MgGeP2(001)/AlInAs2(001) [zincblende (100)] interface by r2SCAN+rVV10 with dielectric-dependent hybrid r2SCAN band edges (remark: not checked against measurements) -> valence offset (film less substrate) -0.52 eV, conduction offset (film less substrate) 0.16 eV
PdSe(110)/MgH2(110) interface by r2SCAN+rVV10 with HSE06 band edges -> valence offset (film less substrate) 1.76 eV, conduction offset (film less substrate) -2.21 eV
Pnna BiTaO4(010) on R-3m Ba3P2O8(0001) by r2SCAN+rVV10 with HSE06 band edges -> valence offset (film less substrate) 0.34 eV, conduction offset (film less substrate) -2.50 eV
AgAlSe2(101)/MgGeP2(101) interface, coincidence cell 2 by r2SCAN+rVV10 with HSE06 band edges (remark: this method missed its lab check) -> valence offset (film less substrate) -0.41 eV, conduction offset (film less substrate) -0.18 eV
Pnma SrV2O6(100) on R-3m Sr2NI(0001) by r2SCAN+rVV10 with HSE06 band edges -> valence offset (film less substrate) -3.20 eV, conduction offset (film less substrate) -1.79 eV
R-3c Al2O3(0001) on P-3m1 SrZn2As2(0001) by r2SCAN+rVV10 with HSE06 band edges -> valence offset (film less substrate) -3.52 eV, conduction offset (film less substrate) 3.59 eV
HfPdSn(110)/SiC(110) [F-43m] interface by r2SCAN+rVV10 with HSE06 band edges -> valence offset (film less substrate) 1.25 eV, conduction offset (film less substrate) -0.40 eV
CsS(011)/SrHBr(001) interface by r2SCAN+rVV10 with HSE06 band edges -> valence offset (film less substrate) 3.65 eV, conduction offset (film less substrate) 1.58 eV
AlP(110)/InGaP2(112) [zincblende (110)] interface by r2SCAN+rVV10 with HSE06 band edges (remark: not checked against measurements) -> valence offset (film less substrate) -0.84 eV, conduction offset (film less substrate) -0.36 eV
F-43m BAs(110) on P4/nmm LaOF(100) by r2SCAN+rVV10 with HSE06 band edges -> valence offset (film less substrate) 1.02 eV, conduction offset (film less substrate) -3.62 eV
I-42d CuInS2(110) on F-43m BeTe(110) by r2SCAN+rVV10 -> valence offset (film less substrate) -0.10 eV
Fd-3m Si(111) on Fd-3m Ge(111) by r2SCAN+rVV10 (remark: not checked against measurements) -> valence offset (film less substrate) -0.85 eV, conduction offset (film less substrate) -0.47 eV; vs expt.: the interface of Ge with Si (amorphous): conduction band offset = 0.5 eV (Si's edge is the higher, film, a-Si/a-Ge, from optical gaps and measured zero valence offset); the interface of Si with Ge: valence band offset = 0.81 eV (Ge's edge is the higher, (001) face, pseudomorphic, Ge strained to cubic Si, in situ XPS)
MgGeP2(110)/AgAlS2(110) interface by r2SCAN+rVV10 with HSE06 band edges (remark: not checked against measurements) -> valence offset (film less substrate) 0.90 eV, conduction offset (film less substrate) -0.20 eV
Fd-3m La2Zr2O7(110) on R-3m RbDyO2(10-14) by r2SCAN+rVV10 with HSE06 band edges (remark: 4f levels left out) -> valence offset (film less substrate) -1.16 eV, conduction offset (film less substrate) -0.65 eV
CdSnP2(100)/CaZrO3(010) interface by r2SCAN+rVV10 with HSE06 band edges -> valence offset (film less substrate) 2.79 eV, conduction offset (film less substrate) -1.65 eV
SrSnO3(001)/YPtSb(110) interface by r2SCAN+rVV10 with HSE06 band edges -> valence offset (film less substrate) -3.75 eV, conduction offset (film less substrate) -0.82 eV
ZnSe(110)/Ge(110) interface by r2SCAN+rVV10 with HSE06 band edges -> valence offset (film less substrate) -1.55 eV; vs expt.: the interface of Ge with ZnSe: valence band offset = 1.4 eV (Ge's edge is the higher, amorphous and crystalline Ge on cleaved ZnSe, photoemission)
Pnma ScAlO3(100) on P3121 AlAsO4(01-12) by r2SCAN+rVV10 with HSE06 band edges -> valence offset (film less substrate) -0.27 eV, conduction offset (film less substrate) 0.04 eV
Cu2SiS3(010)/AlSb(110) interface by r2SCAN+rVV10 with HSE06 band edges -> valence offset (film less substrate) -0.30 eV, conduction offset (film less substrate) 0.65 eV
Pnma YScO3(110) on P3121 GeO2(10-10) by r2SCAN+rVV10 with HSE06 band edges -> valence offset (film less substrate) 1.77 eV, conduction offset (film less substrate) 2.64 eV
AlN(10-10)/ZnWO4(010) interface by r2SCAN+rVV10 with HSE06 band edges -> valence offset (film less substrate) 1.83 eV, conduction offset (film less substrate) 3.12 eV
CuGaTe2(103)/AgAlSe2(103) interface by r2SCAN+rVV10 (remark: not checked against measurements) -> valence offset (film less substrate) 1.21 eV, conduction offset (film less substrate) 0.05 eV
Ag3PS4(010)/SrMg2N2(0001) interface by r2SCAN+rVV10 with HSE06 band edges -> valence offset (film less substrate) -0.36 eV, conduction offset (film less substrate) -1.01 eV
BiFeO3(11-20)/Ca3WO6(010) interface by r2SCAN+rVV10 with HSE06 band edges -> valence offset (film less substrate) 1.07 eV, conduction offset (film less substrate) -0.17 eV